Calculated properties

a dielectric-dependent hybrid + spin-orbit coupling predicts that the Ba0.5Pb0.5Sn0.75Ti0.25O3/BiScO3 heterojunction, (001) orientation, at the in-plane lattice constant of SrSnO3 (remark: this method failed a lab check: barrier for electrons) has an electron barrier from Ba0.5Pb0.5Sn0.75Ti0.25O3 into BiScO3 of 0.018 eV.

HSE06 + spin-orbit coupling gives the AlP0.875Sb0.125/GaAs0.375P0.625 heterojunction, (001) orientation, at the in-plane lattice constant of Al0.125Ga0.875P an electron barrier from AlP0.875Sb0.125 into GaAs0.375P0.625 of 0.633 eV, a hole barrier from AlP0.875Sb0.125 into GaAs0.375P0.625 of -0.267 eV, a computed band gap E_g of AlP0.875Sb0.125 of 1.534 eV and a computed band gap E_g of GaAs0.375P0.625 of 1.899 eV.

a dielectric-dependent hybrid + spin-orbit coupling predicts that the CaHfO3/BiAl0.5Y0.5O3 heterojunction, (001) orientation, at the in-plane lattice constant of CaHfO3 (remark: this method failed a lab check: barrier for electrons) has an electron barrier from CaHfO3 into BiAl0.5Y0.5O3 of -2.129 eV.

HSE06 + spin-orbit coupling predicts that Al0.5625Ga0.4375As0.4375P0.5625/GaAs on GaAs(001) has an electron barrier from Al0.5625Ga0.4375As0.4375P0.5625 into GaAs of -0.046 eV, a hole barrier from Al0.5625Ga0.4375As0.4375P0.5625 into GaAs of -0.508 eV, a computed band gap E_g of Al0.5625Ga0.4375As0.4375P0.5625 of 1.858 eV and a computed band gap E_g of GaAs of 1.304 eV.

HSE06 + spin-orbit coupling gives the AlAs0.25P0.75/Ge heterojunction, (110) orientation, at the in-plane lattice constant of Ge (remark: this method failed a lab check: barrier for electrons) an electron barrier from AlAs0.25P0.75 into Ge of 0.208 eV.

HSE06 + spin-orbit coupling gives the Al0.125Ga0.875As/Al0.9375Ga0.0625As heterojunction, (001) orientation, at the in-plane lattice constant of GaAs0.8125Sb0.1875 an electron barrier from Al0.125Ga0.875As into Al0.9375Ga0.0625As of 0.157 eV, a hole barrier from Al0.125Ga0.875As into Al0.9375Ga0.0625As of 0.489 eV, a computed band gap E_g of Al0.125Ga0.875As of 1.231 eV and a computed band gap E_g of Al0.9375Ga0.0625As of 1.877 eV.

HSE06 + spin-orbit coupling gives the Ge/Hg0.25Zn0.375Mg0.375S heterojunction, (110) orientation, at the in-plane lattice constant of Ge (remark: this method failed a lab check: barrier for electrons) an electron barrier from Ge into Hg0.25Zn0.375Mg0.375S of -0.255 eV.

HSE06 + spin-orbit coupling gives the Al0.6875Ga0.3125As0.3125Sb0.6875/Al0.5Ga0.5Sb heterojunction, (001) orientation, at the in-plane lattice constant of Al0.8125Ga0.1875Sb an electron barrier from Al0.6875Ga0.3125As0.3125Sb0.6875 into Al0.5Ga0.5Sb of 0.132 eV, a hole barrier from Al0.6875Ga0.3125As0.3125Sb0.6875 into Al0.5Ga0.5Sb of -0.113 eV, a computed band gap E_g of Al0.6875Ga0.3125As0.3125Sb0.6875 of 1.152 eV and a computed band gap E_g of Al0.5Ga0.5Sb of 1.171 eV.

HSE06 + spin-orbit coupling gives the In0.25Al0.75As/GaAs0.4375Sb0.5625 heterojunction, (001) orientation, at the in-plane lattice constant of InP an electron barrier from In0.25Al0.75As into GaAs0.4375Sb0.5625 of -0.268 eV, a hole barrier from In0.25Al0.75As into GaAs0.4375Sb0.5625 of -0.793 eV, a computed band gap E_g of In0.25Al0.75As of 1.753 eV and a computed band gap E_g of GaAs0.4375Sb0.5625 of 0.693 eV.

a dielectric-dependent hybrid + spin-orbit coupling predicts that the SrHf0.5Sn0.5O3/K0.5Ag0.5TaO3 heterojunction, (001) orientation, at the in-plane lattice constant of K0.5Ag0.5TaO3 (remark: this method failed a lab check: barrier for electrons) has an electron barrier from SrHf0.5Sn0.5O3 into K0.5Ag0.5TaO3 of -2.616 eV.

HSE06 + spin-orbit coupling predicts that the GaAs/In0.1875Ga0.8125As0.75P0.25 heterojunction, (001) orientation, at the in-plane lattice constant of GaAs has an electron barrier from GaAs into In0.1875Ga0.8125As0.75P0.25 of -0.053 eV, a hole barrier from GaAs into In0.1875Ga0.8125As0.75P0.25 of 0.063 eV, a computed band gap E_g of GaAs of 1.304 eV and a computed band gap E_g of In0.1875Ga0.8125As0.75P0.25 of 1.314 eV.

HSE06 + spin-orbit coupling predicts that the GaSb/Al0.875Ga0.125As0.3125Sb0.6875 heterojunction, (001) orientation, at the in-plane lattice constant of GaSb has an electron barrier from GaSb into Al0.875Ga0.125As0.3125Sb0.6875 of 0.260 eV, a hole barrier from GaSb into Al0.875Ga0.125As0.3125Sb0.6875 of 0.474 eV, a computed band gap E_g of GaSb of 0.589 eV and a computed band gap E_g of Al0.875Ga0.125As0.3125Sb0.6875 of 1.323 eV.